ScAlGa6O12 (space group P1), +1.5% biaxial strain in the (001) plane by HSE06 -> computed minimum direct band gap 4.181 eV
Ba2LaAg5Te6 (space group C2/m) by MACE-MPA-0 (machine-learned potential) -> Voigt–Reuss–Hill shear modulus 14.99 GPa, VRH Young's modulus 38.88 GPa